Compound, Space group, Case, Theory, Remark, Result
AgClF2, P-1, -, r²SCAN+rVV10 shifted to the HSE06 gap, -, absorption coefficient at 589 nm from direct transitions 38 per μm
MnNi12Zn3, P4/mmm, -, r²SCAN+SOC, -, orbital moment per Mn atom (M ∥ c) 0.014 μ_B; manganese orbital moment m_orb for S ∥ a 0.014 μ_B
Zr3RhIrAuZn3, P-6, -, r²SCAN, -, zz component of the Ir electric-field-gradient tensor in its principal axis system 36.6 ×10²¹ V/m²; EFG asymmetry (Ir) 0.00; Ir NQCC (absolute value) 723 MHz; highest Ir NQR frequency 361 MHz; zz component of the Au electric-field-gradient tensor in its principal axis system 22.6 ×10²¹ V/m²; EFG asymmetry (Au) 0.00
Fe2NiGa, P4/mmm, -, r²SCAN+SOC, -, MAE density 0.57 MJ/m³; magnetocrystalline anisotropy energy 0.085 meV per magnetic atom; anisotropy field 1.1 T; hardness parameter κ 0.62; theoretical limit of the magnetic energy product (BH)_max 374 kJ/m³
Sc4AgAu2Zn, R-3m, 197Au Mössbauer spectrum, r²SCAN, -, electric quadrupole splitting at the gold nucleus 0.06 mm/s
amorphous Si3N4, -, interstitial Co, HSE06, this method missed its lab check in oxides; a learned potential made the glass, "standard deviation of the vertical 0 → +1 trap level above the valence band edge, taken over sites 0.31 eV"
Fe2Co3Zn, Cmmm, -, r²SCAN+SOC, -, orbital magnetic moment of iron with spins along the b axis 0.050 μ_B; iron orbital moment m_orb for S ∥ a 0.049 μ_B
Mg8RuGa2, C2/m, -, r²SCAN, -, AU 0.84
CaSeO4 (calcium selenate), I41/a, Ca self-interstitial (Ca_i), r²SCAN with HSE06 band edges, further charges may be stable, 300 K emission peak width (FWHM) for capture of a VBM hole by the 0 charge state 0.70 eV
FeVSe2, P-4m2, -, r²SCAN+SOC, -, MAE density -0.20 MJ/m³; magnetocrystalline anisotropy energy -0.051 meV per magnetic atom
Y4Cu2AuSb8, I-42m, -, r²SCAN, -, zz component of the Au electric-field-gradient tensor in its principal axis system -2.49 ×10²¹ V/m²; EFG asymmetry (Au) 0.00; Au NQCC (absolute value) 32.9 MHz; highest Au NQR frequency 16.5 MHz
Ti8Nb, I4/mmm, -, r²SCAN, -, average Bader charge of Ti 0.28 e
BiFeO, P2/c, -, r²SCAN+rVV10, -, magnetic moment 0.00 μ_B/atom
Ba5Pt2O9, P321, Ba self-interstitial (Ba_i), r²SCAN with HSE06 band edges, further charges may be stable, transition level ε(+2/0) measured from the VBM 1.89 eV; transition level ε(+2/0) measured down from the CBM 1.78 eV
La2ZnPdO6, P21/c, "Zn-site Al (Al_Zn), at the chemical potentials of the host's decomposition phases", r²SCAN with HSE06 band edges, further charges may be stable, formation energy with the Fermi level at midgap 0.49 eV
BiGa2S4, P4/nnc, -, r²SCAN+SOC, -, intrinsic S at T = 900 K (DOS scattering model) 175 μV K⁻¹
Mn5Fe3, Cmmm, -, r²SCAN+SOC, -, MAE density 0.34 MJ/m³; magnetocrystalline anisotropy energy 0.027 meV per magnetic atom; anisotropy field 0.85 T; hardness parameter κ 0.65; theoretical limit of the magnetic energy product (BH)_max 206 kJ/m³
La8IrSe4S3, R-3m, 193Ir Mössbauer spectrum, r²SCAN+rVV10, -, electric quadrupole splitting at the iridium nucleus 0.67 mm/s; zz component of the Ir electric-field-gradient tensor in its principal axis system 4.33 ×10²¹ V/m²; EFG asymmetry (Ir) 0.00
Ba3Zn5In2O11, F-43m, "neutral vacancy on the In sublattice (V_In), μ_In at the In-rich limit", r²SCAN, ends as Zn on In's site beside a vacancy of Zn, change in total magnetization 3 μ_B
Y2Ni3AgSn4, P-4m2, -, r²SCAN, -, AU 0.70
Y5Ta2C7, Cmmm, -, r²SCAN, -, D(EF) with spin-orbit interaction 0.26 per eV per atom; E_coh (SOC) 6.87 eV per atom
antiperovskite Ca3BiN, -, vacancy on the Bi sublattice (V_Bi), DD-RSH-CAM, further charges may be stable, transition level ε(+2/+1) measured from the VBM 0.12 eV; transition level ε(+2/+1) measured down from the CBM 0.96 eV; transition level ε(+1/0) measured from the VBM 1.08 eV; transition level ε(+1/0) measured down from the CBM 0.00 eV
Gd2Ge2O7 (gadolinium pyrogermanate), C2/m, -, r²SCAN+SOC, -, MAE density 0.37 MJ/m³; magnetocrystalline anisotropy energy 0.19 meV per magnetic atom
TlAg2CrF8, P2/m, -, r²SCAN+SOC, -, orbital moment μL of Cr for spins parallel to [−0.86 0 1] -0.028 μ_B; orbital moment μL of Cr for spins parallel to [1 0 0.80] -0.030 μ_B